With r2SCAN+rVV10, we obtain for the ligand transfer F* + B(CH3)3 → CH3* + BF(CH3)2, which hands CH3 to a top Zn atom (originally bonded to 4 F and 1 O) on fluorinated wurtzite ZnO (10-10) surface with an F coverage of 11.9 nm⁻² (1.34 nm² cell) (remark: the surface is metastable, as it has a lower form) a r(C–Zn) for the newly formed bond, product of 2.13 Å.